First-principles data

When Ir diffusion by exchange with a vacancy in Nb (space group #229) (substitutional on the Nb site, paired with V_Nb) is calculated with PBEsol on r²SCAN geometries (remark: not checked against measurements), the E_m (3D) is 1.95 eV, the highest transition-state energy among the impurity hops, referenced to the ground-state impurity–vacancy complex is 1.95 eV and the solute–vacancy binding enthalpy at 0 K (positive when the pair is bound) is 0.24 eV.